Calculated properties

According to harmonic transition-state theory on rev-vdW-DF2, the reaction Ir(EtCp)(cod)* + O* → Ir(EtCp)* + cyclo[CH(O)CH2CH2CHCHCH2CH2CH]* on Ir(211) (cod: 1,5-cyclooctadiene) (remark: this method missed its lab check on barriers; an adsorbate's ring lies on the surface, and has nearly left its metal; the barrier may be far too high, as the path may not begin at the reactant's lowest pose; only an estimate, as no saddle converged) has a log10 of the forward rate constant in s⁻¹ (200 °C, per site at unit coverages) of -14.8, a log10 of the forward rate constant in s⁻¹ (300 °C, per site at unit coverages) of -9.6, a log10 of the forward rate constant in s⁻¹ (400 °C, per site at unit coverages) of -5.9 and a log10 of the backward rate constant in s⁻¹ (300 °C, per site at unit coverages) of -15.3. At the harmonic transition-state theory on RPBE//rev-vdW-DF2 level, the elementary step cyclo[C(CH)CHCHCHCH]* + O* -> cyclo[C(C)CHCHCHCH]* + OH* on the Rh(100) surface shows a log10 of the forward rate constant in s⁻¹ (200 °C, per site at unit coverages) of 2.1, a log10 of the forward rate constant in s⁻¹ (300 °C, per site at unit coverages) of 4.0, a log10 of the forward rate constant in s⁻¹ (400 °C, per site at unit coverages) of 5.3 and a log10 of the backward rate constant in s⁻¹ (300 °C, per site at unit coverages) of 2.6. At the harmonic transition-state theory on rev-vdW-DF2 level, the reaction Ru(cymene)(chd)* + O* → Ru(cyclo[CH2CHCHCHCHCH])(cymene)* + OH* on Ru(0001) precovered with 7.5 O per nm² (1.59 nm² cell, chd: 1,3-cyclohexadiene, cymene: p-cymene) (remark: this method missed its lab check on clean surfaces' barriers; includes a transfer of charge that depends on the cell, and is probably overstated; may be too fast, as any rise to the separated fragments isn't counted) shows a log10 of the forward rate constant in s⁻¹ (200 °C, per site at unit coverages) of 8.2, a log10 of the forward rate constant in s⁻¹ (300 °C, per site at unit coverages) of 8.9 and a log10 of the forward rate constant in s⁻¹ (400 °C, per site at unit coverages) of 9.4. According to harmonic transition-state theory on RPBE//rev-vdW-DF2, the bond-breaking step MoO₂I₂* → MoOI₂* + O* on hydrogen-precovered molybdenum (110), 10.7 H nm⁻² (supercell area of 1.12 nm²) (remark: it may split as it lands; may be too fast, as any rise to the separated fragments isn't counted) has a log10 of the forward rate constant in s⁻¹ (200 °C) of 9.4, a log10 of the forward rate constant in s⁻¹ (300 °C) of 10.0 and a log10 of the forward rate constant in s⁻¹ (400 °C) of 10.4.